Simulation summary

a free-standing (011) film of 8 cation layers cut from polar orthorhombic (Pca21) Hf0.5Zr0.5O2, polar axis c, Hf and Zr in alternate planes, with 3 × (O replaced by NH) on each face per 37 Å² cell
functional: r²SCAN+rVV10
remark: not checked against measurements; includes the effect of the field from its faces' net charge; it may have no barrier to the lower form; only metastable
excess normal force per unit width per face along the 5.25 Å cell edge (positive in tension): 0.40 N/m
magnitude of the excess shear stress per face along the 5.25 Å cell edge: 0.23 N/m